Calculated properties

hcp Cd (under biaxial strain of +2% in the (0001) plane) was studied in AM05, where its DOS within ~0.2 eV of E_F equals 0.289 states/eV per atom.